GeSi6C6Sn (space group R3m)
functional: DFT-PBE
bulk modulus: 162 GPa